Calculated properties

A neutral H interstitial in rock-salt TaC in Fm-3m (32-atom cell, C-rich) was studied in MACE-MPA-0 (machine-learned potential), where its defect formation enthalpy ΔH$_{f}$ equals 1.65 eV. The H$_{\mathrm{i}}^{0}$ defect in SnSiO$_{4}$ in C222$_{1}$ (supercell size: 24 atoms, reference: pure elements) was studied in GGA-PBEsol (remark: doubtful: it includes the strain energy of another functional's geometry), where its defect formation enthalpy ΔH$_{f}$ equals 0.19 eV.